Computed values

We ran r²SCAN on AgCrTeO₆ (Cc) (for T = 300 K) and found that its median velocity of phonons carrying heat along the worst-conducting direction is 1.7 km/s and its κ-weighted median phonon lifetime for transport along the least conductive direction is 14 ps.
We ran r²SCAN+rVV10 on WMoTeSe₃ (P6̄m2) (for T = 600 K) and found that its median velocity of phonons carrying heat along the worst-conducting direction is 1.3 km/s and its κ-weighted median phonon lifetime for transport along the least conductive direction is 73 ps.
When ScZr3Sb2 (I4mm) (at 300 K) is calculated with r²SCAN, the median velocity of phonons carrying heat along the worst-conducting direction is 2.3 km/s and the κ-weighted median phonon lifetime for transport along the least conductive direction is 41 ps.
When CsMnAs (P4/nmm) (for T = 300 K) is calculated with r²SCAN+rVV10, the median velocity of phonons carrying heat along the worst-conducting direction is 0.86 km/s and the κ-weighted median phonon lifetime for transport along the least conductive direction is 15 ps.